DFT results

Crystal	Space group	Method	Surface formation energy [J m-2]
(210) Al4InAgSe8 surface	No. 216	r2SCAN	0.41